crystal & system & functional & remark & ordinary component of the high-frequency dielectric tensor, E ⊥ c & ε∞ parallel to c \\
\hline
wurtzite ZnO with germanium substituted on 2.08% of cation sites and a compensating cation-vacancy concentration of 2.08% of cation sites & stress-free, Zn46GeO48 SQS supercell, one configuration & DFT (r2SCAN) & the same calculation in r2SCAN+rVV10 missed its lab check & 4.29 & 4.36 \\